r2SCAN+rVV10 run on Hf2SeS3 [P-3m1], temp. 300 K finished: lattice thermal conductivity = 9.1 W/(m K), lattice thermal conductivity κ_pure of isotopically pure material = 9.1 W/(m K), κ_lat (grain size 100 nm) = 4.5 W/(m K), lattice component of thermal diffusivity = 5.5 mm²/s, volumetric heat capacity at constant volume = 1.64 MJ/(m³ K), heat-capacity-weighted relative anharmonic linewidth (% of phonon frequency) = 2.8
DFT-r2SCAN run on MgHgSe2 [Pmn2_1] finished: powder d_eff = 41.0 pm/V, maximum second-order NLO coefficient d for co-polarized fundamental and SH waves = 62.1 pm/V, nonlinear optical Miller delta δM = 0.219 pm/V